Computed values

- amorphous InGaZnO4 of low density (5.53 g/cm³), In atom (bonded to 5 O and 1 H; to 6 O without the defect; 1.95 Å from the defect) at interstitial H (charge -1; as H on metal; nearest metals Zn at 1.8 Å, In at 1.9 Å, Ga at 2.6 Å, Zn at 2.7 Å and Ga at 3.4 Å): r2SCAN meta-GGA (remark: such values missed their lab check, which had only other elements; a learned potential made the glass; usually not the lowest form at this charge) ¹¹⁵In C_Q 202 MHz, quadrupolar asymmetry parameter ηQ 0.48